First-principles data

At the DFT (PBE) level, hexagonal URu₃Si₂ in P6/mmm shows a largest atomic moment of 1.81 μB, a magnetisation of 0.18 T, a size of the spin polarisation at Fermi level of 61 % and a lead of parallel spins over the best other order of 20 meV per magnetic atom.
At the r2SCAN meta-GGA level, trigonal GdU₂O₅F in P3̄m1 shows a largest atomic moment of 6.85 μB and a magnetisation of 0.00 T.